interstitial H in amorphous In-Mg oxide (In:Mg = 5:1), charge -1, with H bonded to In at 1.81 Å, In at 2.11 Å, In at 2.23 Å, and 2.46 Å from the nearest O; r2SCAN (remark: a learned potential made the glass; this method's wavenumbers just missed their lab check); harmonic ν_max of H: 1507 cm^-1; net atomic charge of H from Bader analysis: -0.44 e
substitutional H on an O site in amorphous indium hafnium oxide (In/Hf = 5/1), charge +1, with H bonded to In at 1.89 Å, In at 2.10 Å, and 2.59 Å from the nearest O; r2SCAN (remark: a learned potential made the glass; this method's wavenumbers just missed their lab check); harmonic ν_max of H: 1388 cm^-1; net atomic charge of H from Bader analysis: -0.50 e
O vacancy occupied by a single H atom in amorphous In-Mg-Zn-O (In:Mg:Zn = 3:1:2), charge -1, with H bonded to Zn at 1.69 Å, In at 1.86 Å, and 2.70 Å from the nearest O; r2SCAN (remark: a learned potential made the glass; this method's wavenumbers just missed their lab check); harmonic ν_max of H: 1569 cm^-1; net atomic charge of H from Bader analysis: -0.47 e
interstitial hydrogen in amorphous indium tungsten zinc oxide (In:W:Zn = 3:1:2), charge -1, with H bonded to In at 1.78 Å, Zn at 2.08 Å, and 2.61 Å from the nearest O; r2SCAN (remark: a learned potential made the glass; this method's wavenumbers just missed their lab check); harmonic ν_max of H: 1581 cm^-1; net atomic charge of H from Bader analysis: -0.42 e
a-In-Sn-O (In:Sn = 5:1) containing an H_i defect, charge -1, with H bonded to In at 1.84 Å, In at 1.99 Å, and 2.50 Å from the nearest O; r2SCAN (remark: a learned potential made the glass; this method's wavenumbers just missed their lab check); harmonic ν_max of H: 1507 cm^-1; net atomic charge of H from Bader analysis: -0.44 e
O vacancy occupied by a single H atom in amorphous In-Sn-Zn-O (In:Sn:Zn = 1:1:1), charge -1, with H bonded to Sn at 1.76 Å, Sn at 2.22 Å, In at 2.40 Å, and 2.52 Å from the nearest O; r2SCAN (remark: a learned potential made the glass; this method's wavenumbers just missed their lab check); harmonic ν_max of H: 1648 cm^-1; net atomic charge of H from Bader analysis: -0.42 e